DFT results

| Compound | Space group | System | Functional | Remark | Result |
|---|---|---|---|---|---|
| gaseous NbH2 | - | name: niobium dihydride | r2SCAN-D4//ωB97X-D3(BJ) | the doublet is spin-contaminated, so the true gap may differ much | electronic energy of the S = 1/2 state relative to the S = 3/2 state 0.49 eV |
| diamond-cubic Ge | Fd-3m | Rh on Ge's site | r2SCAN with HSE06 band edges | an unsure finite-size correction; spin-orbit coupling matters here, and is left out; less sure for a partly filled d or f shell; this method missed its lab check | transition level ε(0/−1) measured from the VBM 0.43 eV; transition level ε(0/−1) measured down from the CBM 0.33 eV |
| the reaction Al(CH3)F* → AlF* + CH3* on Rh(111) | - | - | harmonic transition-state theory on rev-vdW-DF2 | this method missed its lab check on barriers | log10 of the forward rate coefficient in s⁻¹ at 200 °C 12.2; log10 of the forward rate coefficient in s⁻¹ at 300 °C 12.2; log10 of the forward rate coefficient in s⁻¹ at 400 °C 12.2; 300 °C reverse rate constant per site at unit coverages, log10(k/s⁻¹) 10.4 |
| unfunctionalized TiN(100) | - | ordered monolayer of the thiol C18H38S (R-SH → RS* + ½ H2, R = octadecyl) | rev-vdW-DF2 | not checked against measurements; a small difference, which magnifies errors | energy change per molecule added on taking the packing density from 3.20 to 3.74 per nm² (negative if energy is released) -2.1 eV; energy change per molecule added on taking the packing density from 3.74 to 4.48 per nm² (negative if energy is released) -3.3 eV |
| gas-phase dissociative electron attachment e⁻ + Ti(OEt) → Ti⁻ + OEt | - | - | B2GP-PLYP-D3(BJ)//ωB97X-D3(BJ) | not checked against measurements; a ground state's spin is unsure; a structure keeps a stray imaginary mode | thermochemical onset at 0 K 3.95 eV |
| Si(001)-(2×1):H with non-rebonded SB steps | - | reaction Si3H8(g) + H* → Si2H5* + SiH4(g) (exchange with a surface group; the molecule's Si atom gives one of its own H atoms to the leaving group, and takes the surface's) at a surface Si atom at a step's edge, 4.73 nm² simulation cell | transition-state theory on ωB97M-V//r2SCAN+rVV10 with a CCSD(T) cluster correction | not checked against measurements | log10(rate/s⁻¹) per free site from the gas at 1 Torr, 400 °C -8.6; log10(rate/s⁻¹) per free site from the gas at 1 Torr, 600 °C -6.2; log10(rate/s⁻¹) per free site from the gas at 1 Torr, 800 °C -4.7; log10(rate/s⁻¹) per free site from the gas at 1 Torr, 1000 °C -3.7; log10 of the surface reaction rate constant in s⁻¹, starting from the adsorbed state, at 400 °C -0.7; log10 of the surface reaction rate constant in s⁻¹, starting from the adsorbed state, at 600 °C 2.3 |
| an isolated pair of neutral Cd and W atoms | - | lowest electronic state found, relative to the separate atoms | scalar-relativistic Hartree-Fock | not checked against measurements | E_int at R = 0.9 Å 427.8 eV; E_int at R = 1 Å 266.8 eV |
| gas-phase DEA reaction CClBr3 + e⁻ → CClBr2 + Br⁻ | - | - | B2GP-PLYP-D3(BJ)//ωB97X-D3(BJ) | not checked against measurements | thermochemical onset at 0 K -1.01 eV |
| amorphous In-Ga oxide (In:Ga = 1:1) | - | H atom (neighbours Ga at 1.92 Å (which has 4 O); nearest O at 2.11 and 2.18 Å) with the most spin in its sphere at interstitial H (charge 0; as H on metal; nearest metals Ga at 1.9 Å, Ga at 2.5 Å, In at 2.7 Å, Ga at 2.7 Å and In at 2.7 Å) | HSE06 on r2SCAN geometries | a learned potential made the glass; this form is never the stable one in HSE06 | s contribution to the local spin moment in the PAW sphere 0.300 electrons |
| sphalerite-structure AlN:Y (8.33 at.% of cations) | - | unstressed, disorder represented by a single Al44Y4N48 quasirandom cell | r2SCAN+rVV10 | not checked against measurements | a-axis lattice constant 4.438 angstrom |
| β-Si3N4(0001) surface terminated with 6.0 OH nm⁻² and 6.0 NH nm⁻² | - | reaction O-H* + RuCp2 → O-Ru(C5H5)* + CpH (RuCp2 = bis(cyclopentadienyl)ruthenium), 1.50 nm² periodic slab model | rev-vdW-DF2//r2SCAN+rVV10 | not checked against measurements; the slab has a lower form | energy change of reaction from isolated reactants to adsorbed products 0.54 eV; E(separated products) − E(separated reactants) 2.03 eV; gaseous product desorption energy 1.49 eV |
| amorphous phase of InGaZnO4 (270 K/ps quench) | - | Zn atom (bonded to 5 O at 1.94 to 2.46 Å), quenched, defect-free, sample ID 2 | HSE06 on r2SCAN geometries | such values missed their lab check; a learned potential made the glass | ⁶⁷Zn quadrupolar coupling constant C_Q -22.8 MHz |